Task: estimate the DD-r2SCANH with spin-orbit coupling result for wolframite InTaO4 (P2/c).
Answer: theoretical VBM–CBM gap 6.20 eV

Q: What does DFT-HSE06 give for tetragonal ordered Hf$_{0.75}$Zr$_{0.25}$O$_{2}$ (I-42m, #121)?
A: The theoretical VBM–CBM gap is 6.16 eV.

Q: What does DFT-HSE06 give for orthorhombic AlSiCN (Pmc2$_{1}$, #26)?
A: The theoretical VBM–CBM gap is 3.88 eV.

Q: What does DFT-HSE06 give for orthorhombic HgSbP (I2$_{1}$2$_{1}$2$_{1}$, #24)?
A: The theoretical VBM–CBM gap is 0.00 eV.